Computed values

Formula & Space group & Case & Method & E_vac − E_CBM [eV] & experimental value \\
\hline
BN & P-6m2 & sheet, 1 layer & LDA & 1.53 & BN (cubic, F-43m): electron affinity -0.3 eV \\
ZnCdBeSe3 (11-20) & P3m1, trigonal & 5.9 Å thick film & PBEsol & 3.85 & - \\
Ga3AsSb2 (100) & I-4m2, tetragonal & 8.5 Å thick film & PBEsol & 4.16 & - \\
In2PAs (11-20) & R3m, rhombohedral & 6.4 Å thick film & PBE & 4.42 & - \\
In4NPAs2 & R3m & (11-20) surface, 6.1 Å film & r2SCAN & 4.40 & - \\
PbSbS2Br (100) & C2/m, monoclinic & 20.5 Å thick film & PBEsol & 4.25 & - \\
NaLiGa2Te4 & I-4 & (100) surface, 6.8 Å film & PBEsol & 3.77 & - \\
AlInO3 (010) & Cc, monoclinic & 9.2 Å thick film & PBE & 4.52 & - \\